Computed values

LC-ωPBE run on Cu2AgAsS4 in Fmm2 finished: calculated energy band gap = 6.13 eV
r2SCAN meta-GGA run on (100)-oriented Ni3CoFe2 surface in Cmmm, t_film = 6.9 Å finished: calculated energy band gap = 0.00 eV
r2SCAN meta-GGA run on La4AgZn2Al in R-3m, (10-10) surface, 7.6 Å film finished: calculated energy band gap = 0.00 eV
HSE12 run on (100)-oriented NbCs2SeCl5 surface in I4mm, t_film = 14.6 Å finished: calculated energy band gap = 3.12 eV
r²SCAN+SOC run on Si2CSn in Fmm2, (100) surface, 5.5 Å film finished: calculated energy band gap = 0.33 eV
rVV10 run on ScY2H3I6 in Cm finished: calculated energy band gap = 2.30 eV
GGA-PBEsol run on TaPt in Pmma, (001) surface, 5.0 Å film finished: calculated energy band gap = 0.00 eV [expt.: bulk TaPt (phase not stated): band gap = 0 eV (a metal, no gap)]
WC run on SiO2 in P1 finished: calculated energy band gap = 5.91 eV [expt.: SiO2 (amorphous, fused silica): band gap = 8.9 eV]
r2SCAN meta-GGA run on CoPt4 in I4/m finished: calculated energy band gap = 0.00 eV
TM run on PdNiSb in F-43m, (110) surface, 10.4 Å film finished: calculated energy band gap = 0.00 eV
mTASK run on WSTe in Pm, two-dimensional crystal, 2 ML finished: calculated energy band gap = 1.40 eV
HSE06+D3(BJ) run on BiZnMg in C2/m, two-dimensional crystal, 3 ML finished: calculated energy band gap = 0.00 eV
BEEF-vdW run on vacancy-ordered double perovskite rubidium hexachlorozirconate in Fm-3m finished: calculated energy band gap = 3.72 eV
optB86b-vdW run on ZnBeSi2P4 in Ama2 finished: calculated energy band gap = 0.00 eV
GGA-PBEsol run on (100)-oriented Ga3ZnY4 surface in Imm2, t_film = 6.0 Å finished: calculated energy band gap = 0.00 eV
r²SCAN+SOC run on MoWZrN2 in Cc finished: calculated energy band gap = 0.00 eV
HSE06 hybrid DFT run on (110)-oriented AlAgCoTi surface in P4mm, t_film = 8.0 Å finished: calculated energy band gap = 0.00 eV
HSE12 run on (100)-oriented Al2InPd8 surface in C2/m, t_film = 12.9 Å finished: calculated energy band gap = 0.00 eV
HSE03+SOC run on (10-10)-oriented AlAg2Ba surface in P63/mmc, t_film = 7.9 Å finished: calculated energy band gap = 0.00 eV
HSE06+D3 run on As2OS2 in P1, sheet, 1 layer finished: calculated energy band gap = 2.83 eV
rev-vdW-DF2 run on MoRuGe in P-6m2, (11-20) surface, 8.4 Å film finished: calculated energy band gap = 0.00 eV
r2SCAN meta-GGA run on ZrIrNiAl in F-43m, (110) surface, 8.8 Å film finished: calculated energy band gap = 0.00 eV
HISS+SOC run on (001)-oriented Sc4BBi2 surface in I4/mmm, t_film = 22.4 Å finished: calculated energy band gap = 0.00 eV
PBEsol+DMFT run on PdCr2V in Ama2 finished: calculated energy band gap = 0.00 eV
r2SCAN meta-GGA run on ordered Hf0.5Ti0.5O2 in I41md finished: calculated energy band gap = 2.78 eV [expt.: Hf0.5Ti0.5O2 (orthorhombic, Pbcn): optical gap = 3.42 eV (nanostructure, nanocrystalline sputtered film, allowed indirect transition, optical transmission)]
r²SCAN+rVV10 run on Ga2AlCo3Mn3Ta3 in Imm2 finished: calculated energy band gap = 0.28 eV
r2SCAN meta-GGA run on (100)-oriented Rh2Ta surface in Cmmm, t_film = 7.8 Å finished: calculated energy band gap = 0.00 eV
DFT-LDA run on Al5NAs4 in Cm finished: calculated energy band gap = 0.52 eV
HSE12+SOC run on NbLi2O3 in C2/m finished: calculated energy band gap = 2.07 eV
rVV10 run on Ca4H2F2BrCl3 in Fmm2 finished: calculated energy band gap = 4.21 eV
r²SCAN+rVV10 run on KGeNO in Pca21, (100) surface, 5.7 Å film finished: calculated energy band gap = 2.62 eV
HSE06 hybrid DFT run on (100)-oriented TaAsTe surface in Immm, t_film = 3.6 Å finished: calculated energy band gap = 0.00 eV